compound; space group; method; remark; energy of mixing from MgC2 and CaC2 in the P42/mnm structure [meV/atom]
CaMgC4; Cmmm; PET-OMAD-S (machine-learned potential); doubtful: the cell and its end members may not have kept one structure; 7.510